At the r²SCAN+rVV10 level, Ga4InSb5 in R3m (T = 600 K) shows an ω at 50% κ_ph accumulation (100 nm grains) of 54 cm^-1 and an ω at 90% κ_ph accumulation (100 nm grains) of 113 cm^-1. At the r2SCAN meta-GGA level, TiMn2Se4 in Cm (T = 300 K) shows an ω at 50% κ_ph accumulation (100 nm grains) of 53 cm^-1 and an ω at 90% κ_ph accumulation (100 nm grains) of 122 cm^-1.